First-principles data

r2SCAN gives the Mössbauer signal from 99Ru nuclei in ordered Ta0.5Nb1.5Ru3 (P2_1/m) a mean isomer shift δ with respect to metallic ruthenium of -0.03 mm/s.

r2SCAN gives the Mössbauer signal from 99Ru nuclei in Hf5TaRu6 intermetallic (Immm) a mean isomer shift δ with respect to metallic ruthenium of -0.09 mm/s.

r2SCAN gives the Mössbauer signal from 99Ru nuclei in Ti5Ru4Ir intermetallic (P4/mmm) a mean isomer shift δ with respect to metallic ruthenium of 0.02 mm/s.

r2SCAN predicts that the Mössbauer signal from 99Ru nuclei in holmium ruthenium germanide (Ho2Ru3Ge5) (Ibam) has a mean isomer shift δ with respect to metallic ruthenium of -0.44 mm/s.

r2SCAN predicts that the Mössbauer signal from 99Ru nuclei in W3Ru3Ir2 intermetallic (Pmmm) has a mean isomer shift δ with respect to metallic ruthenium of -0.04 mm/s.

r2SCAN predicts that the Mössbauer signal from 99Ru nuclei in MoRu5 intermetallic (Cm) has a mean isomer shift δ with respect to metallic ruthenium of 0.04 mm/s.

r2SCAN gives the Mössbauer signal from 99Ru nuclei in manganese ruthenium gallium germanide (Mn6Ru6Ga3Ge) (R-3m) a mean isomer shift δ with respect to metallic ruthenium of -0.42 mm/s.

r2SCAN gives the Mössbauer signal from 99Ru nuclei in Y4Ru3Pt intermetallic (P4/mmm) a mean isomer shift δ with respect to metallic ruthenium of -0.22 mm/s.

r2SCAN gives the Mössbauer signal from 99Ru nuclei in MgZn2-type Ru2Tm a mean isomer shift δ with respect to metallic ruthenium of 0.16 mm/s.

r2SCAN predicts that the Mössbauer signal from 99Ru nuclei in Ti5TaRu6 intermetallic (Immm) has a mean isomer shift δ with respect to metallic ruthenium of 0.02 mm/s.

r2SCAN gives the Mössbauer signal from 99Ru nuclei in La2Ru3Sn5 intermetallic (Ibam) a mean isomer shift δ with respect to metallic ruthenium of -0.59 mm/s.

r2SCAN gives the Mössbauer signal from 99Ru nuclei in Nb2Ru3Pt3 intermetallic (Pmmm) a mean isomer shift δ with respect to metallic ruthenium of -0.16 mm/s.

r2SCAN predicts that the Mössbauer signal from 99Ru nuclei in Ta2Ru5Rh intermetallic (Pbam) has a mean isomer shift δ with respect to metallic ruthenium of 0.02 mm/s.

r2SCAN gives the Mössbauer signal from 99Ru nuclei in iron ruthenium silicide (FeRu3Si2) (P4/mmm) a mean isomer shift δ with respect to metallic ruthenium of -0.37 mm/s.

r2SCAN gives the 99Ru Mössbauer spectrum of MoRu3 (P-6m2) a mean isomer shift δ with respect to metallic ruthenium of 0.03 mm/s.

r2SCAN predicts that the Mössbauer signal from 99Ru nuclei in magnesium ruthenium phosphide (MgRu6P4) (P-6m2) has a mean isomer shift δ with respect to metallic ruthenium of -0.44 mm/s.

r2SCAN predicts that the 99Ru Mössbauer spectrum of YTi4Ru5 (P4/mmm) has a mean isomer shift δ with respect to metallic ruthenium of 0.00 mm/s.

r2SCAN predicts that the Mössbauer signal from 99Ru nuclei in YSc4Ru5 intermetallic (P4/mmm) has a mean isomer shift δ with respect to metallic ruthenium of -0.13 mm/s.

r2SCAN gives the Mössbauer signal from 99Ru nuclei in Zr4TaRu5 intermetallic (P4/mmm) a mean isomer shift δ with respect to metallic ruthenium of -0.05 mm/s.

r2SCAN predicts that the Mössbauer signal from 99Ru nuclei in Hf4MnRu3 intermetallic (P4/mmm) has a mean isomer shift δ with respect to metallic ruthenium of -0.07 mm/s.

r2SCAN predicts that the 99Ru Mössbauer spectrum of Sc6Ru5Sb (Immm) has a mean isomer shift δ with respect to metallic ruthenium of -0.15 mm/s.

r2SCAN gives the Mössbauer signal from 99Ru nuclei in silver ruthenium oxide (Ag3RuO4) (P-1) a mean isomer shift δ with respect to metallic ruthenium of 0.00 mm/s.

r2SCAN gives the 99Ru Mössbauer spectrum of WRu3 (Imm2) a mean isomer shift δ with respect to metallic ruthenium of 0.02 mm/s.

r2SCAN gives the Mössbauer signal from 99Ru nuclei in Ru2Sb3Te (Pm) a mean isomer shift δ with respect to metallic ruthenium of -0.58 mm/s.

r2SCAN gives the Mössbauer signal from 99Ru nuclei in lanthanum ruthenium silicide (La2Ru3Si5) (Ibam) a mean isomer shift δ with respect to metallic ruthenium of -0.30 mm/s.

r2SCAN predicts that the Mössbauer signal from 99Ru nuclei in MgTi4Ru5 intermetallic (P4/mmm) has a mean isomer shift δ with respect to metallic ruthenium of -0.05 mm/s.

r2SCAN predicts that the Mössbauer signal from 99Ru nuclei in Hf5NbRu4 intermetallic (P4/mmm) has a mean isomer shift δ with respect to metallic ruthenium of -0.09 mm/s.